| crystal | space group | case | theory | remark | density of electronic states g(E) within roughly 0.2 eV on either side of the Fermi level [states/eV per atom] |
|---|---|---|---|---|---|
| (10-10) SnPd₅ surface | No. 155 | 8.3 Å thick film | GGA-PBEsol | doubtful | 1.052 |
| Pd₃MgP | No. 11 | - | HSE | - | 0.312 |